Computed values

Within r²SCAN, Na2Y2O(BO3)2 (space group P21/c) (remark: without LO-TO splitting) is found to have a top zone-centre optical mode of 1400 1/cm.
Within r2SCAN+rVV10, Ba2Bi2O2S3 (space group C2/m) (remark: without LO-TO splitting) is found to have a top zone-centre optical mode of 569 1/cm.
Within r²SCAN, Ta6Zn7 (space group #166) (remark: without LO-TO splitting) is found to have a top zone-centre optical mode of 307 1/cm.
ordered InTe0.5Se0.5 (space group #187) was studied in r2SCAN+rVV10 (remark: without LO-TO splitting), where its top zone-centre optical mode equals 215 1/cm.